First-principles data

[r2SCAN+rVV10] CdLi₃AsSe (#166): magnetic moment = 0.00 μB/atom